Task: estimate the r2SCAN+rVV10 result for a C atom (in a molecule with no bond to the surface; bonded to 3 H and S) of intact adsorbed MeSO3H on amorphous SiO2 with 4.1 Si-CH3 groups/nm² (coverage 0.69 × 10¹⁴ cm⁻²) (remark: one small patch, and a learned potential made the glass).
Answer: d(C–H) 1.09 Å, d(C–S) 1.77 Å and perpendicular height above the outermost heavy atom of the adsorbate-free substrate -2.3 Å

Task: estimate the r2SCAN+rVV10 result for a C atom (bonded to H, 2 C and Ru; one of 3 alike) of intact adsorbed (2,4-dimethylpentadienyl)(ethylcyclopentadienyl)ruthenium on bare Mo(110) (coverage 0.89 per nm²) (remark: partly dissociated, with a bond stretched by over 18%).
Answer: d(C–H) 1.09 Å, min. C-C bond distance 1.43 Å, max. C-C bond distance 1.49 Å, d(C–Ru) 2.20 Å and perpendicular height above the outermost heavy atom of the adsorbate-free substrate 2.9 Å

Q: What does r2SCAN+rVV10 give for a C atom (bonded to H and 2 N; C-N 1.33 to 1.35 Å) of intact adsorbed 1,2,4-triazole on amorphous HfO2 with a surface OH density of 6.7 nm⁻² (coverage 0.84 × 10¹⁴ cm⁻²) (remark: one small patch, and a learned potential made the glass)?
A: The d(C–H) is 1.08 Å and the perpendicular height above the outermost heavy atom of the adsorbate-free substrate is -1.0 Å.

Task: estimate the r2SCAN+rVV10 result for a C atom (bonded to 3 H and Al; one of 2 alike) of intact adsorbed AlMe3 on am-Al2O3 with a surface F concentration of 7.2 at./nm² (coverage 0.90 × 10¹⁴ cm⁻²) (remark: one small patch, and a learned potential made the glass; the surface is metastable, as it has a lower form; partly dissociated, with a bond stretched by over 18%; at best metastable, as a reacted form is lower; a bond of the surface opens).
Answer: d(C–H) 1.09 Å, d(C–Al) 1.93 Å and perpendicular height above the outermost heavy atom of the adsorbate-free substrate 1.6 Å